Computed values

MgAl<sub>2</sub>TiN<sub>4</sub> (Pc, monoclinic) / r²SCAN / net spin moment: 0.00 μB/atom
Y<sub>2</sub>MnTe<sub>7</sub> (Cmmm, orthorhombic) / r2SCAN+rVV10 (remark: the magnetic order is undecided) / net spin moment: 0.45 μB/atom
molybdenum ditelluride (MoTe<sub>2</sub>) (P2<sub>1</sub>/m, monoclinic) / vdW-DF3-opt2 / net spin moment: 0.00 μB/atom
La<sub>3</sub>Rh<sub>6</sub>Sb<sub>5</sub> (Pmmn, orthorhombic) / r²SCAN / net spin moment: 0.00 μB/atom
MgIr<sub>2</sub>Ga<sub>2</sub> (P-3m1, trigonal) / r2SCAN+rVV10 / net spin moment: 0.00 μB/atom
SnBi8Se (I4) / r2SCAN+rVV10 / net spin moment: 0.00 μB/atom
Pd<sub>2</sub>HfS<sub>6</sub> (P-3m1, trigonal) / r2SCAN+rVV10 / net spin moment: 0.00 μB/atom
Ca<sub>2</sub>YCu<sub>2</sub>Si<sub>2</sub>S (P6<sub>3</sub>/mmc, hexagonal) / r²SCAN / net spin moment: 0.00 μB/atom
ScWN<sub>3</sub> (R-3, rhombohedral) / r²SCAN / net spin moment: 0.00 μB/atom
Ag2BeSiSe4 (I-4) / revTPSS / net spin moment: 0.00 μB/atom
CdAlGe3Si3AsS (R3m) / HSEsol / net spin moment: 0.00 μB/atom
KSn<sub>3</sub>OsF<sub>3</sub> (Pm-3m, cubic) / r2SCAN+rVV10 / net spin moment: 0.00 μB/atom
GaAl(BO<sub>3</sub>)<sub>2</sub> (P2/c, monoclinic) / r²SCAN / net spin moment: 0.00 μB/atom
AsTeSe<sub>2</sub> (P1, triclinic) / vdW-DF-cx / net spin moment: 0.00 μB/atom
Li<sub>2</sub>CuSb (P6<sub>3</sub>/mmc, hexagonal) / r²SCAN / net spin moment: 0.00 μB/atom
Sc<sub>8</sub>C<sub>3</sub>S<sub>5</sub> (R-3m, rhombohedral) / r²SCAN / net spin moment: 0.00 μB/atom